Calculated properties

According to WC, a neutral vacant nickel site (Va(Ni)) in Ni₂LuSi₂ (I4/mmm) (-1% biaxial strain in the (001) plane, 25-atom supercell) has an electronic density of states near the Fermi level (within about 0.4 eV) of 0.581 states/eV per atom.
According to GGA-PBEsol, a sheet of NbS2 (remark: doubtful) has an electronic density of states near the Fermi level (within about 0.4 eV) of 0.659 states/eV per atom.